{"formula": "gaseous Mg(OEt)", "case": "name: ethoxomagnesium", "xc": "binary-encounter-Bethe (BEB) theory on G0W0 levels//ωB97X-D3(BJ)", "remark": "not checked against measurements", "total electron impact ionisation cross-section at 8 eV [Å²]": 0.101, "total electron impact ionisation cross-section at 10 eV [Å²]": 0.744, "total electron impact ionisation cross-section at 12 eV [Å²]": 1.62, "total electron impact ionisation cross-section at 15 eV [Å²]": 3.06, "total electron impact ionisation cross-section at 20 eV [Å²]": 5.58, "total electron impact ionisation cross-section at 30 eV [Å²]": 8.81}
{"formula": "gaseous Mo(EtCp)2H2", "case": "name: bis(ethylcyclopentadienyl)dihydridomolybdenum", "xc": "binary-encounter-Bethe (BEB) theory on G0W0 levels//ωB97X-D3(BJ)", "remark": "not checked against measurements", "total electron impact ionisation cross-section at 8 eV [Å²]": 0.662, "total electron impact ionisation cross-section at 10 eV [Å²]": 2.08, "total electron impact ionisation cross-section at 12 eV [Å²]": 4.55, "total electron impact ionisation cross-section at 15 eV [Å²]": 9.92, "total electron impact ionisation cross-section at 20 eV [Å²]": 19.6, "total electron impact ionisation cross-section at 30 eV [Å²]": 33.1}
{"formula": "gaseous IrMe", "case": "name: methyliridium", "xc": "binary-encounter-Bethe (BEB) theory on G0W0 levels//ωB97X-D3(BJ)", "remark": "not checked against measurements", "total electron impact ionisation cross-section at 8 eV [Å²]": 0.0178, "total electron impact ionisation cross-section at 10 eV [Å²]": 0.568, "total electron impact ionisation cross-section at 12 eV [Å²]": 1.61, "total electron impact ionisation cross-section at 15 eV [Å²]": 3.29, "total electron impact ionisation cross-section at 20 eV [Å²]": 5.84, "total electron impact ionisation cross-section at 30 eV [Å²]": 8.88}
{"formula": "gaseous ZrMeCl2", "case": "name: dichloro(methyl)zirconium", "xc": "binary-encounter-Bethe (BEB) theory on G0W0 levels//ωB97X-D3(BJ)", "remark": "not checked against measurements", "total electron impact ionisation cross-section at 8 eV [Å²]": 0.0357, "total electron impact ionisation cross-section at 10 eV [Å²]": 0.299, "total electron impact ionisation cross-section at 12 eV [Å²]": 0.749, "total electron impact ionisation cross-section at 15 eV [Å²]": 2.95, "total electron impact ionisation cross-section at 20 eV [Å²]": 6.73, "total electron impact ionisation cross-section at 30 eV [Å²]": 11.4}